Calculated properties

* LiGaCl4 (0 1 1) (P21/c): DFT-r2SCAN specific surface energy 0.05 J m-2
* Rh4Zn3Sb (1 1 6) (I4/mmm): DFT-r2SCAN specific surface energy 1.70 J m-2
* BaMg4Si3 (1 1 3) (P4/mmm): DFT-r2SCAN specific surface energy 0.87 J m-2
* Cu3Ag2 (0 0 1) (P4/nmm): DFT-r2SCAN specific surface energy 1.01 J m-2
* Hg8Bi (1 0 1) (P-1): r²SCAN+rVV10 specific surface energy 0.49 J m-2
* Co2Ge (0 1 3) (Pnma): DFT-r2SCAN specific surface energy 1.40 J m-2
* GdCrO3 (1 0 0) (Pnma): DFT-r2SCAN specific surface energy 1.69 J m-2
* CaSc2Te4 (1 1 1) (P2/m): r²SCAN+rVV10 specific surface energy 0.44 J m-2
* Ti4Zn2O (2 1 1) (Fd-3m): DFT-r2SCAN specific surface energy 1.95 J m-2
* tetragonal PbTeO3 (1 0 0): DFT-r2SCAN specific surface energy 0.25 J m-2
* La2Mg2Al15 (01-15) (R-3m): DFT-r2SCAN specific surface energy 0.88 J m-2
* Cu2HgSiTe3S (1 1 0) (Cm): DFT-r2SCAN specific surface energy 0.34 J m-2
* Y3AlS6 (Cmc21), (131) surface: DFT-r2SCAN specific surface energy 0.71 J m-2
* YAgSb2 (1 1 2) (P4/nmm): DFT-r2SCAN specific surface energy 0.72 J m-2
* Ag2TeS2 (1 1 -1) (C2/m): r²SCAN+rVV10 specific surface energy 0.35 J m-2
* LiSiB (3 1 1) (F-43m): r²SCAN+rVV10 (remark: may be polar) specific surface energy 2.19 J m-2
* LiSn2Te3 (Immm), (105) surface: r²SCAN+rVV10 specific surface energy 0.37 J m-2
* CrMoF6 (10-14) (R-3): r²SCAN+U specific surface energy 1.28 J m-2
* Mg2CdIn5 (Pbam), (201) surface: DFT-r2SCAN specific surface energy 0.41 J m-2
* Zr5Si3B (P63/mcm), (21-31) surface: DFT-r2SCAN specific surface energy 2.09 J m-2
* Zr3SnO8 (Fmm2), (101) surface: r²SCAN+rVV10 specific surface energy 1.46 J m-2
* Ba4SrBi3O12 (1 0 0) (Im-3m): DFT-r2SCAN (remark: perhaps lowered by a distortion) specific surface energy 0.81 J m-2
* Tl2HfSeS2 (2 0 -1) (P21/m): r²SCAN+rVV10 specific surface energy 0.30 J m-2
* TiGaAl2 (1 1 0) (I4/mmm): DFT-r2SCAN specific surface energy 1.78 J m-2
* La4Bi3Te (0 0 1) (I4/mmm): DFT-PBEsol specific surface energy 0.53 J m-2
* LaAs2 (1 2 -1) (P21/c): DFT-r2SCAN specific surface energy 0.82 J m-2
* Zr5In3C (P63/mcm), (10-10) surface: DFT-r2SCAN specific surface energy 1.44 J m-2
* ordered Hf0.125Zr0.875 (10-11) (P-6m2): DFT-r2SCAN specific surface energy 1.87 J m-2
* Sc4Pd2In5 (P2/m), (20-3) surface: DFT-r2SCAN specific surface energy 1.18 J m-2
* FeB2 (2 1 0) (Pnma), spin polarization neglected: DFT-r2SCAN specific surface energy 2.77 J m-2
* BaCu2O2 (I41/amd), (110) surface: r²SCAN+rVV10 specific surface energy 0.98 J m-2
* Ta8Ru (11-20) (R-3): r²SCAN+rVV10 specific surface energy 3.27 J m-2